[r2SCAN+rVV10] Al1 Ge2 La2 (Immm, no. 71): largest local moment = 0.11 μB, saturation magnetization = 0.06 T, magnitude of the spin polarisation P at the Fermi energy = 16 %, min(E_non-FM) − EFM = 10 meV per magnetic atom
[r2SCAN meta-GGA] Cu2 S2 Se1 Si1 (Cmc21, no. 36): modulus of rigidity (G) = 37 GPa, Young's modulus = 96 GPa